Computed values

| Formula | Symmetry | Method | Optical absorption edge at 1 μm⁻¹ (direct transitions only) [eV] | Calculated excess of the optical onset over the energy gap [eV] | Optical absorption edge at 10 μm⁻¹ (direct transitions only) [eV] | Absorption coefficient at 589 nm from direct transitions [per μm] | Theoretical maximum power conversion efficiency of a 0.5 μm thick solar cell from direct absorption [%] |
|---|---|---|---|---|---|---|---|
| trigonal AgZnAlF6 | P-31c | r2SCAN shifted to the HSE06 gap | 5.41 | 0.76 | 8.10 | 0.00 | 0.0 |
| NpHCl5 | C2/c | r2SCAN+rVV10 shifted to the HSE06 gap | 3.35 | 0.24 | 4.58 | 0.00 | 1.9 |